First-principles data

- AgCu₂S₂O₁₀ [C2/m, monoclinic], P = 7.5 GPa: optB88-vdW theoretical energy gap 0.0 eV